crystal & symmetry & system & method & computed absorption onset relative to the band gap [eV] & spread of the absorption onset energy E$_{onset}$ between polarisations [eV] & linear absorption coefficient at a wavelength of 589 nm [per μm] & photovoltaic efficiency limit for an absorber thickness of 500 nm [%] & n at 589 nm & birefringence Δn at 589 nm \\
\hline
Cl$_6$HgZn$_2$ & C2/m & gap: HSE06, wavelength: 589, thickness: 500 & an independent-particle absorption spectrum (r2SCAN+rVV10, shifted to HSE06's gap) & 0.45 & 0.18 & 0.00 & 0.0 & 1.93 & 0.123 \\
La$_2$S$_2$Se & Pnma & gap: HSE06, wavelength: 589, thickness: 500 & an independent-particle absorption spectrum (r2SCAN+D4, shifted to HSE06's gap) & 0.84 & 0.39 & 0.68 & 12.5 & 2.92 & 0.056 \\